Simulation summary

1. ZnO:B (P6_3mc, N_B = 5.9×10²⁰ cm⁻³, substitutional on 1.39% of the Zn sublattice), periodic array of neutral dopants, at the undoped r2SCAN lattice, no spin-orbit coupling: TASK on r²SCAN geometries (remark: not checked against measurements) doped-to-undoped band velocity ratio at the Fermi surface, corrected for supercell band folding 0.99, Bloch spectral weight of the unfolded band at the Fermi level E<sub>F</sub> 97 %, relative B weight in the band's Fermi-surface states 0.3 %, projected weight of the undoped band on the atom to be replaced, at the Fermi surface 0.7 %
2. P-4m2 phase of InAlP<sub>2</sub> with magnesium substituted for 3.12% of its aluminum atoms (3.4×10²⁰ dopants per cm³), ordered alloy, periodic array of neutral dopants, at the undoped r2SCAN lattice, no spin-orbit coupling: LAK on r²SCAN geometries (remark: not checked against measurements) doped-to-undoped band velocity ratio at the Fermi surface, corrected for supercell band folding 0.97, Bloch spectral weight of the unfolded band at the Fermi level E<sub>F</sub> 89 %, relative Mg weight in the band's Fermi-surface states 0.4 %, projected weight of the undoped band on the atom to be replaced, at the Fermi surface 0.2 %
3. In-site-doped InP (F-43m) with 6.1×10²⁰ Ca atoms per cm³ (3.12% of that sublattice), periodic array of neutral dopants, at the undoped r2SCAN+rVV10 lattice, no spin-orbit coupling: DFT (r2SCAN) (remark: not checked against measurements) doped-to-undoped band velocity ratio at the Fermi surface, corrected for supercell band folding 0.83, Bloch spectral weight of the unfolded band at the Fermi level E<sub>F</sub> 86 %, relative Ca weight in the band's Fermi-surface states 2.3 %, projected weight of the undoped band on the atom to be replaced, at the Fermi surface 0.8 %
4. Ga-site-doped GaP (F-43m) with 7.7×10²⁰ Sn atoms per cm³ (3.12% of that sublattice), periodic array of neutral dopants, at the undoped r2SCAN lattice, no spin-orbit coupling: TASK on r²SCAN geometries (remark: not checked against measurements) doped-to-undoped band velocity ratio at the Fermi surface, corrected for supercell band folding 0.89, Bloch spectral weight of the unfolded band at the Fermi level E<sub>F</sub> 70 %, relative Sn weight in the band's Fermi-surface states 12 %, projected weight of the undoped band on the atom to be replaced, at the Fermi surface 1.9 %
5. Zn2SnO4 (P4122) with Ce on 6.25% of the Zn sites (1.5×10²¹ cm⁻³), periodic array of neutral dopants, site beside 4 O, at the undoped r2SCAN lattice, site symmetry 2, no spin-orbit coupling: LAK on r²SCAN geometries (remark: not checked against measurements) doped-to-undoped band velocity ratio at the Fermi surface, corrected for supercell band folding 0.97, Bloch spectral weight of the unfolded band at the Fermi level E<sub>F</sub> 88 %, relative Ce weight in the band's Fermi-surface states 4.4 %, projected weight of the undoped band on the atom to be replaced, at the Fermi surface 2.0 %
6. P-4m2 phase of GaAlAs<sub>2</sub> with silicon substituted for 6.25% of its aluminum atoms (6.8×10²⁰ dopants per cm³), ordered alloy, periodic array of neutral dopants, at the undoped r2SCAN lattice, no spin-orbit coupling: HSE06 on r²SCAN geometries (remark: not checked against measurements) doped-to-undoped band velocity ratio at the Fermi surface, corrected for supercell band folding 0.99, Bloch spectral weight of the unfolded band at the Fermi level E<sub>F</sub> 95 %, relative Si weight in the band's Fermi-surface states 3.8 %, projected weight of the undoped band on the atom to be replaced, at the Fermi surface 1.0 %
7. Mo_Ga-doped α-Ga<sub>2</sub>O<sub>3</sub> (R-3c) at 3.12% Ga-site occupancy (1.3×10^21 cm^-3), periodic array of neutral dopants, at the undoped r2SCAN lattice, no spin-orbit coupling: TASK on r²SCAN geometries (remark: not checked against measurements) ratio of doped to pristine conduction band velocity where E<sub>F</sub> would lie with one electron per dopant, corrected for the array's zone folding 0.97, retained spectral weight (unfolded conduction band, at the level for 1 electron/dopant) 96 %, Mo character of the conduction band at the Fermi level corresponding to one electron per dopant 1.5 %, projected weight of the undoped conduction band on the atom to be replaced, at the level one electron per dopant would reach 1.7 %
8. P-4m2 phase of Si<sub>3</sub>Ge with bismuth substituted for 3.12% of its germanium atoms (3.8×10²⁰ dopants per cm³), ordered alloy, periodic array of neutral dopants, at the undoped r2SCAN lattice, no spin-orbit coupling: LAK on r²SCAN geometries (remark: not checked against measurements) doped-to-undoped band velocity ratio at the Fermi surface, corrected for supercell band folding 1.03, Bloch spectral weight of the unfolded band at the Fermi level E<sub>F</sub> 83 %, relative Bi weight in the band's Fermi-surface states 8.1 %, projected weight of the undoped band on the atom to be replaced, at the Fermi surface 1.3 %
9. In-site-doped InSb (F-43m) with 9.0×10²⁰ Si atoms per cm³ (6.25% of that sublattice), periodic array of neutral dopants, at the undoped r2SCAN+rVV10 lattice, no spin-orbit coupling: DFT (r2SCAN) (remark: not checked against measurements) doped-to-undoped band velocity ratio at the Fermi surface, corrected for supercell band folding 0.98, Bloch spectral weight of the unfolded band at the Fermi level E<sub>F</sub> 76 %, relative Si weight in the band's Fermi-surface states 7.4 %, projected weight of the undoped band on the atom to be replaced, at the Fermi surface 3.4 %
10. scandium-doped R3m InGaZnO<sub>4</sub> with a dopant concentration of 1.4×10²¹ cm⁻³ (11.1% of the zinc sites), crystal with Ga and Zn in separate layers, periodic array of neutral dopants, at the undoped r2SCAN lattice, no spin-orbit coupling: TASK on r²SCAN geometries (remark: not checked against measurements) doped-to-undoped band velocity ratio at the Fermi surface, corrected for supercell band folding 0.99, Bloch spectral weight of the unfolded band at the Fermi level E<sub>F</sub> 98 %, relative Sc weight in the band's Fermi-surface states 0.7 %, projected weight of the undoped band on the atom to be replaced, at the Fermi surface 0.8 %
11. MgZnO2 (Pmc21) with Si on 12.5% of the Zn sites (2.6×10²¹ cm⁻³), ordered alloy, periodic array of neutral dopants, at the undoped r2SCAN lattice, site symmetry m, no spin-orbit coupling: TASK on r²SCAN geometries (remark: not checked against measurements; the host is distorted throughout the cell) ratio of doped to pristine conduction band velocity where E<sub>F</sub> would lie with one electron per dopant, corrected for the array's zone folding 0.77, retained spectral weight (unfolded conduction band, at the level for 1 electron/dopant) 66 %, Si character of the conduction band at the Fermi level corresponding to one electron per dopant 2.6 %, projected weight of the undoped conduction band on the atom to be replaced, at the level one electron per dopant would reach 4.3 %
12. InP (F-43m) with Pb on 3.12% of the In sites (6.1×10²⁰ cm⁻³), periodic array of neutral dopants, at the undoped r2SCAN+rVV10 lattice, no spin-orbit coupling: LAK on r²SCAN geometries (remark: not checked against measurements; its carriers are neither clearly free nor bound) ratio of doped to pristine conduction band velocity where E<sub>F</sub> would lie with one electron per dopant, corrected for the array's zone folding 0.97, retained spectral weight (unfolded conduction band, at the level for 1 electron/dopant) 87 %, Pb character of the conduction band at the Fermi level corresponding to one electron per dopant 0.8 %, projected weight of the undoped conduction band on the atom to be replaced, at the level one electron per dopant would reach 1.9 %
13. As-site-doped AlAs (F-43m) with 6.8×10²⁰ Se atoms per cm³ (3.12% of that sublattice), periodic array of neutral dopants, at the undoped r2SCAN lattice, no spin-orbit coupling: LAK on r²SCAN geometries (remark: not checked against measurements) doped-to-undoped band velocity ratio at the Fermi surface, corrected for supercell band folding 0.99, Bloch spectral weight of the unfolded band at the Fermi level E<sub>F</sub> 93 %, relative Se weight in the band's Fermi-surface states 3.5 %, projected weight of the undoped band on the atom to be replaced, at the Fermi surface 1.3 %
14. MgZnO<sub>2</sub> in space group Pmc2₁ doped to 2.6×10²¹ cm⁻³ with Nb on the Mg sublattice (12.5% of sites), ordered alloy, periodic array of neutral dopants, at the undoped r2SCAN lattice, no spin-orbit coupling: LAK on r²SCAN geometries (remark: not checked against measurements) doped-to-undoped band velocity ratio at the Fermi surface, corrected for supercell band folding 0.97, Bloch spectral weight of the unfolded band at the Fermi level E<sub>F</sub> 96 %, relative Nb weight in the band's Fermi-surface states 3.0 %, projected weight of the undoped band on the atom to be replaced, at the Fermi surface 1.1 %
15. Zn<sub>2</sub>SnO<sub>4</sub> (P<sub>4122</sub>), with 12.5% of Zn replaced by Ta (3.1 × 10^21 cm^-3), periodic array of neutral dopants, site beside 6 O, at the undoped r2SCAN lattice, site symmetry 1, no spin-orbit coupling: TASK on r²SCAN geometries (remark: not checked against measurements; its carriers are neither clearly free nor bound) ratio of doped to pristine conduction band velocity where E<sub>F</sub> would lie with one electron per dopant, corrected for the array's zone folding 0.86, retained spectral weight (unfolded conduction band, at the level for 1 electron/dopant) 63 %, Ta character of the conduction band at the Fermi level corresponding to one electron per dopant 11 %, projected weight of the undoped conduction band on the atom to be replaced, at the level one electron per dopant would reach 1.6 %
16. 2H-phase MoS<sub>2</sub> (P63/mmc) with 4.17% Sn-for-Mo substitution (dopant concentration 7.7×10²⁰ cm⁻³), bulk layered crystal, periodic array of neutral dopants, at the undoped r2SCAN+rVV10 lattice, site symmetry mm2, no spin-orbit coupling: HSE06 on r²SCAN+rVV10 geometries (remark: not checked against measurements; another form is close in energy, and other methods may prefer it) v<sub>VB</sub>/v<sub>VB</sub>,0 after unfolding, at the one-hole-per-dopant energy 0.79, spectral weight kept by the valence band after unfolding, at the nominal E<sub>F</sub> for one hole per dopant 65 %, Sn orbital weight in the valence band at E<sub>F</sub> for one hole per dopant 0.6 %, share of the band on the replaced atom before doping, valence band, at the level that one hole per dopant would reach 2.9 %
17. InGaZnO<sub>4</sub> (R3m) doped with scandium to 7.7×10²⁰ atoms/cm³ (6.25% of the gallium sites), crystal with Ga and Zn in separate layers, periodic array of neutral dopants, at the undoped r2SCAN lattice, no spin-orbit coupling: TASK on r²SCAN geometries (remark: not checked against measurements) ratio of doped to pristine conduction band velocity where E<sub>F</sub> would lie with one electron per dopant, corrected for the array's zone folding 0.98, retained spectral weight (unfolded conduction band, at the level for 1 electron/dopant) 98 %, Sc character of the conduction band at the Fermi level corresponding to one electron per dopant 0.3 %, projected weight of the undoped conduction band on the atom to be replaced, at the level one electron per dopant would reach 1.1 %
18. HfS<sub>2</sub> in space group P-3m1 doped to 1.7×10²¹ cm⁻³ with Re on the Hf sublattice (11.1% of sites), bulk layered crystal, periodic array of neutral dopants, at the undoped r2SCAN+rVV10 lattice, no spin-orbit coupling: TASK on r²SCAN+rVV10 geometries (remark: not checked against measurements) ratio of doped to pristine conduction band velocity where E<sub>F</sub> would lie with one electron per dopant, corrected for the array's zone folding 0.94, retained spectral weight (unfolded conduction band, at the level for 1 electron/dopant) 73 %, Re character of the conduction band at the Fermi level corresponding to one electron per dopant 24 %, projected weight of the undoped conduction band on the atom to be replaced, at the level one electron per dopant would reach 8.4 %
19. bismuth-doped In<sub>2</sub>O<sub>3</sub> (Ia-3) with [Bi_In] = 1.9×10²¹ cm⁻³ (6.25% of that sublattice), periodic array of neutral dopants, site beside 6 O, at the undoped r2SCAN lattice, site symmetry -3, no spin-orbit coupling: TASK on r²SCAN geometries (remark: not checked against measurements; another form is close in energy, and other methods may prefer it) ratio of doped to pristine conduction band velocity where E<sub>F</sub> would lie with one electron per dopant, corrected for the array's zone folding 0.88, retained spectral weight (unfolded conduction band, at the level for 1 electron/dopant) 83 %, Bi character of the conduction band at the Fermi level corresponding to one electron per dopant 3.7 %, projected weight of the undoped conduction band on the atom to be replaced, at the level one electron per dopant would reach 3.4 %
20. In-site-doped InSb (F-43m) with 2.3×10²⁰ C atoms per cm³ (1.56% of that sublattice), periodic array of neutral dopants, at the undoped r2SCAN+rVV10 lattice, no spin-orbit coupling: LAK on r²SCAN geometries (remark: not checked against measurements) ratio of doped to pristine conduction band velocity where E<sub>F</sub> would lie with one electron per dopant, corrected for the array's zone folding 0.83, retained spectral weight (unfolded conduction band, at the level for 1 electron/dopant) 87 %, C character of the conduction band at the Fermi level corresponding to one electron per dopant 1.9 %, projected weight of the undoped conduction band on the atom to be replaced, at the level one electron per dopant would reach 0.8 %
21. cubic SrTiO<sub>3</sub> (Pm-3m) doped with Ce on 6.25% of the Ti sites (1.0×10²¹ cm⁻³), periodic array of neutral dopants, at the undoped r2SCAN lattice, no spin-orbit coupling: LAK on r²SCAN geometries (remark: not checked against measurements; forms that distort the whole host were lower) ratio of doped to pristine conduction band velocity where E<sub>F</sub> would lie with one electron per dopant, corrected for the array's zone folding 1, retained spectral weight (unfolded conduction band, at the level for 1 electron/dopant) 71 %, Ce character of the conduction band at the Fermi level corresponding to one electron per dopant 0.5 %, projected weight of the undoped conduction band on the atom to be replaced, at the level one electron per dopant would reach 6.0 %